crystal  symmetry  method  remark  enthalpy of formation [eV/atom]
Ti4AlSiC2  #187  MS-PBEl  doubtful: it includes the strain energy of another functional's geometry  -0.8
CaCdMn8As4  #10  DFT (r2SCAN)  doubtful: the cells may be in different spin or electronic states, so their differences needn't come from the stated change  -0.2
SrCaPt6In4  #191  PET-MAD-S 1.6 (machine-learned potential)  -  -0.7
La2Rh4FeBi3  #115  PET-OMat-S (machine-learned potential)  not the ground state  -0.4